DFT results

[LAK] C in place of O in the W(001)/Hf0.5Zr0.5O2 (orthorhombic)/W(001) heterostructure, at interface 1, in the electrode monolayer next to the oxide, with 2 Hf–defect and 1 W–defect bonds, 7.5×10¹³ cm⁻² (remark: one site in one model; the defect moves or rebonds away from this site; the oxide holds a little charge at the Fermi level; only its sign was checked against measurements): ΔΦe, positive for increasing effective work function = 0.00 eV
[harmonic transition-state theory on rev-vdW-DF2] the reaction Al(CH3)3Br* → Al(CH3)2Br* + CH3* on Al-terminated Al3Ta(110) (remark: this method missed its lab check on barriers): base-10 logarithm of the forward reaction rate constant in s⁻¹ at 200 °C = 8.5, base-10 logarithm of the forward reaction rate constant in s⁻¹ at 300 °C = 9.3, base-10 logarithm of the forward reaction rate constant in s⁻¹ at 400 °C = 9.8, 300 °C reverse rate constant per site at unit coverages, log10(k/s⁻¹) = 4.2
[r²SCAN] InGaZnO4 (space group P2/m), manganese-for-gallium substitution, no cation disorder, net spin moment per supercell 2 μB in charge state +2 and 3 μB in charge state +1 (remark: one charge would lose its carrier to a band; from an extrapolated curve; such values missed their lab check): reorganization energy in charge state +2, from the optimized geometry of charge state +1 = 0.83 eV, dimensionless Huang–Rhys coupling constant S for the defect relaxing in charge state +2 from its charge +1 geometry = 22
[scalar-relativistic MP2] an isolated pair of neutral Na and Bi atoms, lowest electronic state found, relative to the separate atoms (remark: not checked against measurements; less sure, as one determinant describes the pair poorly): V(r = 0.8 Å) = 298.6 eV
[ωB97M(2)//PBE0-D3(BJ)] gas-phase reaction IrCl3 + NH3 → IrCl2(NH2) + HCl (remark: not checked against measurements; the products need a change of spin; the barrier from the reactants' complex may be much higher): one-step barrier height in enthalpy at 298 K with respect to the free reactants = 0.8 kJ mol⁻¹
[optB86b-vdW on r2SCAN geometries] Mo (space group Im-3m), sodium substitutional (remark: not checked against measurements): solution energy of Na relative to bulk Na = 3.08 eV
[r2SCAN+rVV10] pristine Ru(0001) surface, reaction N2H4 → NH2* + NH2* (dissociative adsorption), 1.01 nm² supercell: zero-point energy correction to the activation energy from the adsorbed state = -0.11 eV, zero-point energy correction to the transition-state energy relative to the separated reactants = -0.03 eV, zero-point correction to E_ads before reaction = 0.08 eV, ZPE correction to the reaction energy, separated reactants → product = -0.03 eV
[harmonic transition-state theory on r2SCAN+rVV10//rev-vdW-DF2] BH3* + Cl* → BH2* + HCl* on Rh(211) (remark: the same calculation in rev-vdW-DF2 missed its lab check on barriers; probably too high; no saddle, and the path may rise further; the slab's lower magnetic state isn't used; a reactant or product has no intact minimum): log₁₀(k1/s⁻¹), forward step, per site with θ = 1 for each adsorbed reactant, T = 200 °C = -4.3, log₁₀(k1/s⁻¹), forward step, per site with θ = 1 for each adsorbed reactant, T = 300 °C = -0.9, log₁₀(k1/s⁻¹), forward step, per site with θ = 1 for each adsorbed reactant, T = 400 °C = 1.5
[ωB97M-V//r2SCAN+rVV10 with a CCSD(T) cluster correction] stepped 4H-SiC(000-1) surface with bilayer steps, H-terminated except at the reaction site, reaction SiCl2(g) + CH3* → CH2(SiHCl2)* (insertion in a surface bond) at a surface Si atom at a step's edge, H* on an Si next to the site, 2.62 nm² cell (remark: not checked against measurements): E_ads before reaction (negative = bound) = -0.58 eV, overall reaction energy, from the separated reactants to the product = -1.88 eV
[HSE06 on r2SCAN geometries] a-In–Ga–Zn–O with cation ratio In:Ga:Zn = 2:1:1, O atom (bonded to 3 In and 1 Ga; to 2 In and 1 Ga without the defect; 2.71 Å from the defect) at interstitial H (charge -1; as a hydroxyl; nearest metals Ga at 2.5 Å, Ga at 2.6 Å, In at 2.7 Å, In at 2.7 Å and In at 2.8 Å) (remark: such values missed their lab check; a learned potential made the glass; metals trap two of the electrons, and in HSE06 such forms are almost never as stable as charge +1; includes a lasting rearrangement of the glass): ¹⁷O C_Q = -2.19 MHz
[PBEsol] L21 Ru2NbAl (remark: not checked against measurements; it has a gap in HSE06, so may be no metal): spin-summed Fermi surface area = 3.52 Å⁻², average carrier speed at the Fermi level = 4.30 ×10⁵ m/s, density of states at the Fermi level = 0.0744 states/(eV atom)
[scalar-relativistic PBE0] two-atom system of uncharged C and Ar in free space, head-on impact, CM-frame energies, lowest electronic state obtained (remark: not checked against measurements): classical turning point at 1000 eV = 0.3133 Å, classical turning point at 3000 eV = 0.1838 Å
[HSE06+rVV10 on r2SCAN+rVV10 geometries] In on free-standing 1L h-BN with an H-passivated single-ring hexavacancy, one H on each of its 6 edge atoms (remark: not checked against measurements): trans-sheet penetration energy barrier measured from the as-landed position = 1.54 eV
[binary-encounter-Bethe (BEB) theory on Hartree-Fock orbitals with an ωB97M-V threshold] gaseous Fe(O2CH), name: (formato)iron (remark: not checked against measurements; Hartree-Fock's electronic state may differ from DFT's; a ground state's spin is unsure): total electron-impact ionization cross section at 8 eV = 0.0955 Å², total electron-impact ionization cross section at 10 eV = 0.491 Å², total electron-impact ionization cross section at 12 eV = 0.826 Å², total electron-impact ionization cross section at 15 eV = 1.46 Å², total electron-impact ionization cross section at 20 eV = 2.69 Å², total electron-impact ionization cross section at 30 eV = 4.80 Å²
[B2GP-PLYP-D3(BJ)//ωB97X-D3(BJ)] gas-phase dissociative ionization e⁻ + GeMe2(OH)2 → GeMe2(OH) + OH⁺ + 2 e⁻ (remark: not checked against measurements): thermochemical threshold Eth(0 K) = 17.54 eV
[PBE0-D3(BJ)] gaseous WCl5 (remark: spin-orbit coupling is treated only roughly): shortest W-Cl distance, centre to ligand = 2.219 Å, maximum W-Cl distance between the central atom and its ligands = 2.300 Å, central W atomic charge from intrinsic atomic orbitals = 1.24 e, net Bader charge on the W center = 2.30 e